Relaxed structures from a DFT study of C on O's site next to Mg on Hf's site in HfZrO4 (Pc)

They can include metastable forms and reference structures, such as a clean host or a free molecule. Learned potentials proposed many of the starting structures, and made any amorphous part.

A periodic cell (CHf23MgO95Zr24, charge -2), relaxed in DD-r2SCAN (20.5% exact exchange):
144
Lattice="-5.2573 -10.0683 5.0593 -5.2122 5.0342 -10.1186 5.2723 -5.0342 -10.1186" pbc="T T T"
Zr 0.043 -1.222 -17.656
O -1.405 -4.93 -16.49
O -1.369 0.067 -16.414
C 1.36 -2.525 -16.057
O -3.176 -2.852 -15.865
O -0.116 -2.269 -15.85
Hf -2.39 -6.192 -15.177
Hf -2.445 -1.133 -15.118
Mg 0.218 -4.083 -15.006
O -3.788 -5.216 -13.918
O -1.21 -4.878 -13.897
O -3.79 -0.188 -13.932
O -1.177 0.196 -13.917
O -4.494 -7.868 -13.395
O -1.875 -7.2 -13.366
O -4.484 -2.86 -13.381
O -1.881 -2.153 -13.38
O 0.708 -2.935 -13.115
Zr -2.706 -3.868 -12.658
Zr -2.728 1.187 -12.658
Zr -2.732 -8.852 -12.625
Zr -5.346 -6.202 -12.647
Zr -0.11 -6.183 -12.648
Zr 2.468 -3.858 -12.641
Zr -0.111 -1.216 -12.626
O -4.031 -10.029 -11.378
O -1.373 -9.869 -11.368
O -3.984 -5.195 -11.377
O 3.877 -4.857 -11.366
O -1.35 -4.834 -11.362
O -3.984 -0.21 -11.406
O -1.378 0.188 -11.385
O 1.271 -5.246 -11.328
O -5.945 -7.219 -10.853
O -3.314 2.19 -10.92
O -3.306 -7.805 -10.802
O -0.677 -7.205 -10.804
O -3.298 -2.843 -10.814
O -5.949 -2.198 -10.849
O -0.685 -2.172 -10.784
O 1.986 -2.882 -10.738
Hf -5.042 1.138 -10.18
Hf -2.468 -11.197 -10.107
Hf -5.06 -8.852 -10.08
Hf 0.202 -8.888 -10.107
Hf -2.399 -6.174 -10.098
Hf 2.857 -6.209 -10.077
Hf -5.025 -3.845 -10.108
Hf 0.228 -3.848 -10.111
Hf -2.416 -1.142 -10.079
O -3.799 -5.213 -8.851
O -6.426 -4.849 -8.865
O -3.826 -0.158 -8.859
O -1.097 0.094 -8.91
O -6.433 0.187 -8.895
O -3.824 -10.24 -8.834
O -1.176 -9.829 -8.82
O 1.463 -5.227 -8.827
O -1.159 -4.832 -8.845
O 4.092 -4.835 -8.844
O -4.536 2.212 -8.544
O -1.924 -12.212 -8.309
O -4.52 -7.888 -8.283
O 0.732 -7.897 -8.29
O -7.138 -7.199 -8.34
O -1.907 -7.174 -8.275
O -4.538 -2.878 -8.291
O 0.727 -2.88 -8.278
O -7.16 -2.185 -8.34
O -1.925 -2.173 -8.28
O 3.388 -7.196 -8.246
Zr -0.148 -11.242 -7.58
Zr -2.753 -8.882 -7.564
Zr 2.521 -8.902 -7.593
Zr -5.386 -6.197 -7.58
Zr -0.122 -6.206 -7.585
Zr 2.519 -3.877 -7.574
Zr -8.013 -3.848 -7.582
Zr -2.762 -3.85 -7.566
Zr -5.374 -1.151 -7.566
Zr -0.148 -1.174 -7.592
Zr -2.974 1.307 -7.414
O -3.998 -10.267 -6.295
O 1.216 -10.228 -6.315
O -1.386 -9.878 -6.297
O -9.265 -5.224 -6.311
O -4.013 -5.239 -6.307
O 1.226 -5.214 -6.302
O -6.642 -4.865 -6.316
O -1.387 -4.856 -6.315
O -3.97 -0.322 -6.316
O -1.403 0.207 -6.323
O -0.69 -12.246 -5.769
O -3.301 -7.894 -5.752
O -5.939 -7.232 -5.798
O -0.663 -7.21 -5.756
O 1.938 -2.868 -5.754
O -8.572 -2.841 -5.799
O -5.948 -2.219 -5.763
O -0.708 -2.175 -5.773
O -3.301 -2.914 -5.72
Hf 0.187 -13.936 -5.052
Hf 0.205 -8.898 -5.055
Hf -7.681 -6.24 -5.052
Hf -2.434 -6.204 -5.056
Hf 0.168 -3.843 -5.068
Hf -2.467 -1.158 -5.077
Hf -2.423 -11.242 -5.038
Hf -5.068 -8.914 -5.048
Hf -5.058 -3.872 -5.039
O -3.774 -10.247 -3.781
O -1.167 -9.874 -3.796
O -9.009 -5.196 -3.787
O -3.807 -5.241 -3.787
O -6.425 -4.864 -3.792
O -1.186 -4.86 -3.805
O -1.212 0.177 -3.801
O -3.808 -0.251 -3.744
O -4.537 -7.909 -3.25
O -7.128 -7.244 -3.322
O -1.914 -7.211 -3.259
O 0.697 -2.875 -3.27
O -1.919 -2.191 -3.257
O -1.909 -12.224 -3.223
O -4.56 -2.896 -3.214
Zr -2.775 -8.887 -2.522
Zr -5.432 -6.237 -2.532
Zr -0.161 -6.229 -2.534
Zr -2.785 -3.848 -2.522
Zr -0.171 -1.187 -2.527
O -4.028 -10.261 -1.251
O -1.405 -9.875 -1.253
O -1.42 -4.882 -1.283
O -4.054 -5.237 -1.244
O -6.128 -7.284 -0.753
O -0.745 -2.211 -0.761
O -3.4 -7.87 -0.73
O -3.32 -2.873 -0.672
Hf -2.46 -11.227 -0.004
Hf -5.114 -8.916 -0.013
Hf -2.471 -6.21 0.002
O -3.843 -10.252 1.257
O -3.841 -5.232 1.265
O -4.585 -7.9 1.786

A periodic cell (CHf23MgO95Zr24, charge -1, net moment 1 μB), relaxed in r2SCAN:
144
Lattice="-5.2808 -10.1022 5.078 -5.2348 5.0511 -10.1561 5.2962 -5.0511 -10.1561" pbc="T T T"
Zr 0.031 -1.216 -17.81
O -1.426 -4.947 -16.534
O -1.367 -0.016 -16.474
C 1.437 -2.513 -16.112
O 0.041 -2.405 -16.019
O -3.183 -2.852 -15.931
Hf -2.41 -6.218 -15.227
Hf -2.513 -1.124 -15.152
Mg 0.202 -4.122 -15
O -3.814 -5.243 -13.965
O -3.826 -0.171 -13.963
O -1.186 0.195 -13.973
O -1.227 -4.91 -13.927
O -4.519 -7.918 -13.44
O -1.892 -7.237 -13.406
O -4.5 -2.863 -13.443
O -1.882 -2.172 -13.449
O 0.706 -2.944 -13.201
Zr -2.742 -8.901 -12.676
Zr -5.376 -6.236 -12.697
Zr -0.117 -6.224 -12.677
Zr -2.724 -3.894 -12.706
Zr 2.476 -3.867 -12.687
Zr -0.107 -1.217 -12.679
Zr -2.739 1.204 -12.697
O -4.032 -10.139 -11.422
O -1.357 -9.893 -11.409
O 1.269 -5.26 -11.361
O -4.009 -5.229 -11.411
O -1.365 -4.853 -11.389
O 3.892 -4.866 -11.406
O -4.004 -0.212 -11.441
O -1.38 0.186 -11.422
O -5.981 -7.286 -10.903
O -3.313 -2.858 -10.864
O -5.973 -2.213 -10.892
O -3.318 2.193 -10.934
O -3.318 -7.863 -10.841
O -0.68 -7.232 -10.829
O 1.983 -2.881 -10.789
O -0.68 -2.179 -10.819
Hf -5.074 1.144 -10.227
Hf -2.4 -11.227 -10.114
Hf -5.068 -8.913 -10.13
Hf 0.222 -8.916 -10.146
Hf -2.415 -6.208 -10.135
Hf 2.862 -6.225 -10.126
Hf -5.049 -3.861 -10.146
Hf 0.228 -3.866 -10.138
Hf -2.425 -1.167 -10.15
O -3.83 -10.29 -8.87
O -1.175 -9.878 -8.863
O -3.809 -5.23 -8.88
O -6.444 -4.867 -8.901
O -1.163 -4.85 -8.872
O 4.119 -4.852 -8.878
O -3.824 -0.185 -8.905
O -6.439 0.181 -8.917
O -1.157 0.161 -8.915
O 1.481 -5.244 -8.849
O -4.544 2.178 -8.554
O -7.174 -7.21 -8.356
O -7.18 -2.184 -8.359
O -1.918 -12.255 -8.323
O -4.549 -7.924 -8.329
O 0.733 -7.926 -8.322
O -1.921 -7.202 -8.304
O 3.409 -7.231 -8.309
O -4.56 -2.874 -8.328
O 0.731 -2.893 -8.299
O -1.927 -2.166 -8.326
Zr -0.131 -11.283 -7.598
Zr -2.77 -8.914 -7.594
Zr 2.538 -8.932 -7.62
Zr -5.395 -6.217 -7.614
Zr -0.126 -6.229 -7.612
Zr -8.038 -3.86 -7.622
Zr -2.775 -3.852 -7.601
Zr 2.532 -3.892 -7.585
Zr -0.147 -1.177 -7.627
Zr -5.389 -1.14 -7.572
Zr -2.872 1.232 -7.613
O -4.02 -10.296 -6.319
O 1.217 -10.26 -6.327
O -1.397 -9.909 -6.322
O -9.297 -5.243 -6.341
O -4.029 -5.24 -6.325
O 1.21 -5.223 -6.311
O -6.66 -4.865 -6.342
O -1.405 -4.858 -6.328
O -3.991 -0.177 -6.327
O -1.405 0.223 -6.349
O -0.691 -12.284 -5.779
O -3.327 -7.911 -5.779
O -5.963 -7.252 -5.816
O -0.67 -7.234 -5.775
O -8.606 -2.852 -5.817
O -3.335 -2.866 -5.77
O 1.949 -2.889 -5.76
O -5.962 -2.204 -5.767
O -0.712 -2.167 -5.797
Hf 0.193 -13.977 -5.085
Hf -2.438 -11.28 -5.062
Hf -5.086 -8.937 -5.074
Hf 0.199 -8.928 -5.074
Hf -7.702 -6.242 -5.097
Hf -2.444 -6.222 -5.078
Hf -5.077 -3.874 -5.061
Hf 0.153 -3.841 -5.081
Hf -2.477 -1.134 -5.097
O -3.813 -10.288 -3.802
O -1.18 -9.906 -3.809
O -3.82 -5.254 -3.804
O -9.054 -5.233 -3.819
O -6.452 -4.876 -3.814
O -1.196 -4.87 -3.813
O -1.216 0.193 -3.819
O -3.827 -0.266 -3.748
O -4.563 -7.936 -3.26
O -7.168 -7.245 -3.327
O -1.93 -7.236 -3.273
O 0.696 -2.876 -3.272
O -1.928 -2.19 -3.284
O -1.93 -12.27 -3.239
O -4.582 -2.913 -3.223
Zr -2.786 -8.923 -2.532
Zr -0.169 -6.252 -2.541
Zr -5.431 -6.239 -2.544
Zr -2.789 -3.857 -2.536
Zr -0.171 -1.18 -2.545
O -4.044 -10.304 -1.257
O -1.41 -9.924 -1.256
O -1.426 -4.893 -1.275
O -4.056 -5.256 -1.244
O -0.74 -2.211 -0.759
O -3.393 -7.905 -0.722
O -6.102 -7.291 -0.737
O -3.335 -2.871 -0.683
Hf -2.465 -11.273 -0.004
Hf -5.116 -8.945 -0.012
Hf -2.47 -6.236 0.008
O -3.853 -10.288 1.256
O -3.844 -5.25 1.274
O -4.597 -7.93 1.798

A periodic cell (CHf23MgO95Zr24, charge -2), relaxed in r2SCAN:
144
Lattice="-5.2808 -10.1022 5.078 -5.2348 5.0511 -10.1561 5.2962 -5.0511 -10.1561" pbc="T T T"
Zr 0.04 -1.222 -17.729
O -1.412 -4.947 -16.547
O -1.38 0.063 -16.473
C 1.377 -2.531 -16.113
O -3.187 -2.857 -15.922
O -0.109 -2.286 -15.917
Hf -2.4 -6.214 -15.235
Hf -2.461 -1.134 -15.172
Mg 0.224 -4.103 -15.067
O -3.799 -5.236 -13.969
O -3.804 -0.188 -13.98
O -1.18 0.2 -13.968
O -1.21 -4.893 -13.948
O -4.517 -7.898 -13.446
O -1.888 -7.223 -13.414
O -4.506 -2.87 -13.431
O -1.891 -2.16 -13.433
O 0.71 -2.945 -13.169
Zr -2.743 -8.885 -12.674
Zr -5.368 -6.224 -12.697
Zr -0.11 -6.206 -12.695
Zr -2.716 -3.882 -12.707
Zr 2.48 -3.87 -12.692
Zr -0.111 -1.219 -12.675
Zr -2.739 1.193 -12.705
O -4.053 -10.064 -11.419
O -1.381 -9.902 -11.406
O 1.273 -5.263 -11.368
O -4.005 -5.213 -11.416
O -1.359 -4.851 -11.401
O 3.89 -4.872 -11.406
O -4.004 -0.211 -11.444
O -1.387 0.189 -11.424
O -3.328 2.2 -10.954
O -5.972 -7.248 -10.892
O -3.312 -2.85 -10.851
O -5.976 -2.208 -10.887
O -3.32 -7.83 -10.839
O -0.68 -7.232 -10.84
O 1.993 -2.887 -10.777
O -0.688 -2.183 -10.823
Hf 0.23 -3.861 -10.151
Hf -5.064 1.142 -10.218
Hf -2.473 -11.238 -10.145
Hf -5.081 -8.882 -10.119
Hf 0.205 -8.919 -10.146
Hf -2.408 -6.196 -10.137
Hf 2.87 -6.23 -10.119
Hf -5.045 -3.857 -10.147
Hf -2.426 -1.145 -10.119
O -3.836 -10.278 -8.867
O -1.175 -9.858 -8.851
O -3.811 -5.233 -8.883
O 1.475 -5.247 -8.859
O -6.45 -4.863 -8.898
O -1.159 -4.845 -8.877
O 4.114 -4.847 -8.877
O -3.836 -0.161 -8.891
O -1.096 0.095 -8.944
O -6.456 0.189 -8.927
O -4.564 2.211 -8.566
O -7.174 -7.219 -8.37
O -7.194 -2.19 -8.371
O -1.934 -12.251 -8.34
O -4.543 -7.917 -8.315
O 0.733 -7.925 -8.32
O -1.919 -7.196 -8.305
O 3.398 -7.218 -8.283
O -4.562 -2.889 -8.322
O 0.728 -2.891 -8.311
O -1.937 -2.178 -8.311
Zr -0.146 -11.279 -7.61
Zr -2.763 -8.913 -7.595
Zr 2.535 -8.93 -7.623
Zr -5.407 -6.216 -7.612
Zr -0.121 -6.228 -7.616
Zr -8.047 -3.86 -7.614
Zr -2.773 -3.863 -7.596
Zr 2.531 -3.89 -7.604
Zr -5.395 -1.153 -7.597
Zr -0.146 -1.179 -7.624
Zr -2.981 1.313 -7.443
O -4.019 -10.302 -6.315
O 1.219 -10.263 -6.334
O -1.395 -9.911 -6.317
O -4.034 -5.257 -6.327
O -9.309 -5.242 -6.333
O 1.225 -5.23 -6.321
O -6.673 -4.879 -6.337
O -1.396 -4.872 -6.334
O -3.99 -0.322 -6.334
O -1.409 0.207 -6.346
O -0.693 -12.29 -5.789
O -3.314 -7.918 -5.772
O -5.964 -7.259 -5.82
O -0.665 -7.237 -5.775
O 1.946 -2.875 -5.773
O -8.61 -2.848 -5.819
O -5.973 -2.227 -5.78
O -0.712 -2.186 -5.792
O -3.316 -2.92 -5.739
Hf 0.189 -13.983 -5.075
Hf -2.432 -11.28 -5.059
Hf -5.088 -8.944 -5.07
Hf 0.207 -8.927 -5.076
Hf -7.711 -6.26 -5.075
Hf -2.444 -6.225 -5.077
Hf -5.079 -3.884 -5.061
Hf 0.168 -3.854 -5.088
Hf -2.476 -1.161 -5.1
O -3.784 -10.284 -3.795
O -1.166 -9.904 -3.81
O -3.82 -5.262 -3.8
O -9.045 -5.218 -3.803
O -6.449 -4.876 -3.807
O -1.187 -4.874 -3.818
O -3.82 -0.256 -3.759
O -1.213 0.18 -3.816
O -4.561 -7.939 -3.263
O -7.162 -7.265 -3.338
O -1.926 -7.234 -3.272
O 0.696 -2.886 -3.281
O -1.931 -2.196 -3.27
O -1.921 -12.263 -3.235
O -4.584 -2.908 -3.226
Zr -2.786 -8.917 -2.533
Zr -5.455 -6.256 -2.545
Zr -0.161 -6.25 -2.544
Zr -2.797 -3.861 -2.533
Zr -0.171 -1.19 -2.539
O -4.048 -10.298 -1.253
O -1.414 -9.908 -1.255
O -1.43 -4.897 -1.282
O -4.076 -5.256 -1.244
O -6.156 -7.314 -0.755
O -0.747 -2.22 -0.76
O -3.416 -7.895 -0.73
O -3.336 -2.879 -0.674
Hf -2.47 -11.264 -0.007
Hf -5.134 -8.948 -0.016
Hf -2.482 -6.231 0
O -3.856 -10.289 1.262
O -3.852 -5.251 1.271
O -4.609 -7.928 1.79
